Calculated properties

r2SCAN meta-GGA predicts that CaMnP2 (space group Pnma) has an average QTAIM charge of Ca of 1.44 e, an average QTAIM charge of Mn of 0.75 e and an average QTAIM charge of P of -1.09 e. r2SCAN meta-GGA gives Ra3Nb2O2(PO4)4 (space group P-1) an average QTAIM charge of Ra of 1.75 e, an average QTAIM charge of Nb of 2.90 e, an average QTAIM charge of P of 3.88 e and an average QTAIM charge of O of -1.48 e. r2SCAN meta-GGA predicts that Ti6Ga2As (space group P-62m) has a mean atoms-in-molecules (AIM) basin volume for Ti of 12.9 Å^3, a mean atoms-in-molecules (AIM) basin volume for Ga of 23.2 Å^3 and a mean atoms-in-molecules (AIM) basin volume for As of 23.1 Å^3. r2SCAN meta-GGA gives LuAuSi (space group P-6m2) a mean atoms-in-molecules (AIM) basin volume for Lu of 14.2 Å^3, a mean atoms-in-molecules (AIM) basin volume for Au of 24.9 Å^3 and a mean atoms-in-molecules (AIM) basin volume for Si of 17.9 Å^3. r2SCAN meta-GGA predicts that CuSn (space group Cmcm) has a NN Cu–Cu separation of 2.49 Å and a shortest Cu–Sn bond length of 2.66 Å. r2SCAN meta-GGA predicts that Sr3Ni4Ge4 (space group Immm) (remark: metallic, and in good metals electrons carry most of the heat) has a B/G ratio of 2.12, a longitudinal sound velocity vL of 4.65 km/s, a transverse wave speed cT of 2.50 km/s, a Debye sound velocity vD of 2.80 km/s, a Debye temperature TD of 308 K and a κL,min of 0.74 W m⁻¹ K⁻¹. r2SCAN meta-GGA predicts that SrScMg4 (space group F-43m) has an imaginary part of the dielectric constant due to interband transitions at 3 eV of 14 and an imaginary part of the dielectric constant due to interband transitions at 5 eV of 1.8. r2SCAN meta-GGA gives CrFe2Ru (space group P4/mmm) a m(Cr) of -2.90 μ_B, a m(Fe) of 2.86 μ_B and a m(Ru) of 0.81 μ_B. r2SCAN+U predicts that Lu2MgWO6 (space group P1) has a hole mass mh at 10° off the b-axis of 6.5 m₀, a hole effective mass at 13 degrees from the direction perpendicular to the bc plane of 24 m₀ and an effective hole mass 27° away from the [101] direction of 37 m₀. r2SCAN meta-GGA predicts that NbWMo4 (space group C2/m) has an imaginary part of the dielectric constant due to interband transitions at 0.5 eV of 39, an imaginary part of the dielectric constant due to interband transitions at 0.75 eV of 22, an imaginary part of the dielectric constant due to interband transitions at 1 eV of 25, an imaginary part of the dielectric constant due to interband transitions at 1.25 eV of 30, an imaginary part of the dielectric constant due to interband transitions at 1.5 eV of 31 and an imaginary part of the dielectric constant due to interband transitions at 2 eV of 27. r2SCAN+rVV10 predicts that KSbSe2 (space group P-1) has an elastic tensor component C24 of 0.3 GPa, an elastic tensor component C25 of -0.4 GPa, an elastic tensor component C26 of 0.3 GPa, an elastic tensor component C34 of -7.6 GPa, an elastic tensor component C35 of 0.8 GPa and an elastic tensor component C36 of -0.8 GPa. HSE06 hybrid DFT gives LiInCl4 (space group C2/m) a calculated smallest valence-to-conduction band separation at the same k-point of 4.57 eV and a calculated electronic band gap Eg with SOC included of 4.56 eV. r2SCAN meta-GGA gives Nb6PdSn (space group Cmmm) an absorption cross section per particle volume (C_abs/V) for a small sphere immersed in water, 400 to 700 nm of 11 μm²/μm³ and an absorption cross section per particle volume (C_abs/V) for a small sphere immersed in water, 700 to 1350 nm of 3.6 μm²/μm³. r2SCAN+rVV10 gives C8H8CuN4NaO2Se4 (space group P21/c) an energy above hull (E_hull) of 222 meV atom⁻¹, an E_coh per atom of 4.53 eV atom⁻¹ and a crystal density of 2.76 g/cc. r2SCAN+U gives Sr2AlWO6 (space group I4/mmm) a ∂Eg/∂p of -10.5 meV/GPa, a calculated bandgap volume deformation potential αV of 1.96 eV, a calculated volume deformation potential of the minimum direct band gap of 1.95 eV, a d ln μ/d ln V of the magnetic moment μ of 0.32 and a modulus of hydrostatic compression of 188 GPa. r2SCAN meta-GGA predicts that K2NaNpO5 (space group Immm) has a hole effective mass along the b axis of 2.1 m₀, a mh* along a of 3.6 m₀ and a mh* (∥ c) of 13 m₀.